Calculated properties

Si8C7Ge (Pm), B substituting for C (site 7 of 7), 7.14% B by GGA-PBE => density of states within about 0.4 eV of the Fermi level 0.039 states/eV per atom
orthorhombic ordered Zr0.25Ti0.75Si (#36), Ni_Si center (site 3 of 3), substitution level 1/16 by GGA-PBE => density of states within about 0.4 eV of the Fermi level 0.512 states/eV per atom
WC-type TaN by vdW-DF-cx => density of states within about 0.4 eV of the Fermi level 0.055 states/eV per atom
alpha-WSi2, Sn_Si center, 10% Sn doping, +2% biaxial strain in the (001) plane by GGA-PBE => density of states within about 0.4 eV of the Fermi level 0.151 states/eV per atom